Calculated properties

Mn3FeCo2Ni6 (space group Pmm2), +1% biaxial strain in the (001) plane; r2SCAN meta-GGA (remark: doubtful: it relaxed to a cell whose proportions differ from the given one's by over 8%); average DOS within approximately ±0.4 eV of the Fermi level 0.578 states/eV per atom; spin polarization ratio near the Fermi energy -49.39 %; largest local magnetic moment (spin contribution) 3.656 μ_B; strain energy 2.357 meV/atom; direction-averaged in-plane stress σ<sub>ip</sub> (positive for tension) 3.153 GPa
monoclinic intermetallic Au<sub>5</sub>CoCu<sub>4</sub>Bi<sub>2</sub> (space group Cm, monoclinic), on the lattice of Ni5CoCu4Bi2; r2SCAN meta-GGA (remark: doubtful: it relaxed to a cell whose proportions differ from the given one's by over 8%); average DOS within approximately ±0.4 eV of the Fermi level 0.292 states/eV per atom; spin polarization ratio near the Fermi energy -18.23 %; largest local magnetic moment (spin contribution) 1.523 μ_B
orthorhombic Ga<sub>2</sub>Sn<sub>4</sub>BiAs (gallium tin bismuth arsenide) (space group Aem2, orthorhombic); r2SCAN meta-GGA; average DOS within approximately ±0.4 eV of the Fermi level 0.121 states/eV per atom
AgInS (space group Ima2); r2SCAN+D3(BJ); average DOS within approximately ±0.4 eV of the Fermi level 0.247 states/eV per atom